AuCu3-type LuGa₃; LAK (remark: not checked against measurements); combined area of the spin-up and spin-down Fermi surfaces: 33.1 Å⁻²; v_F (Fermi-surface average): 10.6 ×10⁵ m/s; density of states at the Fermi level: 0.409 states/(eV atom)
Cr3Si-type Mo₃Al; GGA-PBEsol (remark: not checked against measurements); combined area of the spin-up and spin-down Fermi surfaces: 20.9 Å⁻²; v_F (Fermi-surface average): 5.14 ×10⁵ m/s; density of states at the Fermi level: 0.404 states/(eV atom)
B2 PdAl (space group Pm-3m); RPBE (remark: not checked against measurements); combined area of the spin-up and spin-down Fermi surfaces: 36.9 Å⁻²; v_F (Fermi-surface average): 10.7 ×10⁵ m/s; density of states at the Fermi level: 0.323 states/(eV atom)
rock-salt SnAs (space group Fm-3m); LAK (remark: not checked against measurements); combined area of the spin-up and spin-down Fermi surfaces: 31.3 Å⁻²; v_F (Fermi-surface average): 15.2 ×10⁵ m/s; density of states at the Fermi level: 0.305 states/(eV atom)
B2 MgAu (space group Pm-3m); HSE (remark: not checked against measurements); combined area of the spin-up and spin-down Fermi surfaces: 34.6 Å⁻²; v_F (Fermi-surface average): 15.9 ×10⁵ m/s; density of states at the Fermi level: 0.242 states/(eV atom)
CrB-type NbB (space group Cmcm); LAK (remark: not checked against measurements); combined area of the spin-up and spin-down Fermi surfaces: 21.2 Å⁻²; v_F (Fermi-surface average): 7.07 ×10⁵ m/s; density of states at the Fermi level: 0.225 states/(eV atom)
Au₂Be (space group I4/mmm); LAK (remark: not checked against measurements); combined area of the spin-up and spin-down Fermi surfaces: 35.0 Å⁻²; v_F (Fermi-surface average): 13.4 ×10⁵ m/s; density of states at the Fermi level: 0.242 states/(eV atom)
V₂GaC MAX phase; r²SCAN+SOC (remark: not checked against measurements); combined area of the spin-up and spin-down Fermi surfaces: 25.7 Å⁻²; v_F (Fermi-surface average): 3.82 ×10⁵ m/s; density of states at the Fermi level: 0.589 states/(eV atom)
YCu₂Si₂ (space group I4/mmm); r²SCAN (remark: not checked against measurements); combined area of the spin-up and spin-down Fermi surfaces: 19.1 Å⁻²; v_F (Fermi-surface average): 8.35 ×10⁵ m/s; density of states at the Fermi level: 0.234 states/(eV atom)
hexagonal molybdenum phosphide; r²SCAN+SOC (remark: not checked against measurements); combined area of the spin-up and spin-down Fermi surfaces: 26.9 Å⁻²; v_F (Fermi-surface average): 7.04 ×10⁵ m/s; density of states at the Fermi level: 0.371 states/(eV atom)
CaF2-type PtGa₂; GGA-PBEsol (remark: not checked against measurements); combined area of the spin-up and spin-down Fermi surfaces: 37.8 Å⁻²; v_F (Fermi-surface average): 11.3 ×10⁵ m/s; density of states at the Fermi level: 0.376 states/(eV atom)
Nb₃Be₂ (space group P4/mbm); LAK (remark: not checked against measurements); combined area of the spin-up and spin-down Fermi surfaces: 32.4 Å⁻²; v_F (Fermi-surface average): 3.92 ×10⁵ m/s; density of states at the Fermi level: 0.803 states/(eV atom)
Ta₂N (ditantalum nitride) (space group P-3m1); HSE (remark: not checked against measurements); combined area of the spin-up and spin-down Fermi surfaces: 30.6 Å⁻²; v_F (Fermi-surface average): 9.21 ×10⁵ m/s; density of states at the Fermi level: 0.303 states/(eV atom)
AlB2-type niobium diboride (space group P6/mmm); GGA-PBEsol (remark: not checked against measurements); combined area of the spin-up and spin-down Fermi surfaces: 50.7 Å⁻²; v_F (Fermi-surface average): 8.96 ×10⁵ m/s; density of states at the Fermi level: 0.339 states/(eV atom)
Zr₃Al (space group Pm-3m); r²SCAN (remark: not checked against measurements); combined area of the spin-up and spin-down Fermi surfaces: 20.9 Å⁻²; v_F (Fermi-surface average): 4.16 ×10⁵ m/s; density of states at the Fermi level: 0.674 states/(eV atom)
TiCr₂ (space group Fd-3m); r²SCAN (remark: not checked against measurements); combined area of the spin-up and spin-down Fermi surfaces: 23.1 Å⁻²; v_F (Fermi-surface average): 4.73 ×10⁵ m/s; density of states at the Fermi level: 0.457 states/(eV atom)